C3H10N10O2 [P-1, No. 2] was studied in r2SCAN+rVV10, where its energy separation between the two highest valence bands equals 0.00 eV.